Simulation summary

BN in P-6m2, sheet, 5 layers | SCAN | ionization energy: 6.02 eV
Cd₆S₅Te in No. 156 | DFT (PBEsol) | bulk modulus: 57 GPa
Ge4Si3C in R3m, (11-20) surface, 9.4 Å film | r2SCAN meta-GGA | work function: 4.78 eV
In₂GaAs₂Sb(112̄0) in No. 156, thickness t = 4.3 Å | DFT (PBEsol) | mean distance to the nearest neighbour: 2.540 Å | distance between the film's outermost nuclei: 3.216 Å | shortest distance between two atoms: 2.407 Å
Sc2YInAl2N6 in P1 | DFT (PBE) | lattice constant a: 5.203 Å | lattice constant b: 6.028 Å | lattice constant c: 6.053 Å
Y4P2Se3 in P-6m2 | r2SCAN meta-GGA | energy of formation: -1.62 eV/atom
ZnO (zinc(II) oxide) in No. 216, point defect Znᵢ (q = 0), in the zinc-rich limit, using a cell of 32 atoms | PET-OMat-S (machine-learned potential) | defect formation energy: 3.70 eV
rutile iridium dioxide, point defect v_Ir (q = 0), 24 atoms per supercell | DFT (PBEsol) | mean outward shift of the defect site's first shell of neighbours: 0.100 Å | largest shift of a host atom: 0.139 Å